Q: What does DFT-r2SCAN give for ramsdellite TiO2 (space group Pnma)?
A: The net magnetization is 0.00 Bohr magnetons per atom.

Q: What does DFT-r2SCAN give for the calcium palladium titanium oxide Ca2PdTiO6 (space group C2/m) (remark: without LO-TO splitting)?
A: The highest Γ-point phonon frequency is 718 cm-1.

Task: estimate the DFT-r2SCAN result for InGaS2 (space group Pmn21).
Answer: formation energy per atom -0.69 eV per atom

Q: What does DFT-r2SCAN give for the yttrium copper telluride YCuTe2 (space group P3m1)?
A: The ε_∞ (r2SCAN) is 10.99.

Task: estimate the DFT-HSE06 result for the barium tin sulfide BaSnS2 (space group P21/c).
Answer: theoretical band gap E_g 2.37 eV
Experimentally, it has a band gap of 2.4 eV (monoclinic).

Q: What does r²SCAN+rVV10 give for LiAlSn2Sb4 (space group I-4)?
A: The formation energy per atom is -0.15 eV per atom.

Q: What does DFT-r2SCAN give for the lithium magnesium aluminum phosphide LiMg4AlP4 (space group P3m1)?
A: The mass per unit volume is 2.29 g/cm³ and the cohesive energy E_c is 3.30 eV per atom.

Q: What does DFT-r2SCAN give for KBeScTe3 (space group Cmcm) (remark: without LO-TO splitting)?
A: The highest Γ-point phonon frequency is 430 cm-1.